Al4 Ba2 Eu2 Ga3 In1 in I4mm, No. 107; DFT (PBEsol); bulk modulus 35 GPa
Pb2 S1 Se2 Sn1 in P3̄m1, No. 164; BEEF-vdW (remark: doubtful); mean electron effective mass 0.14 electron masses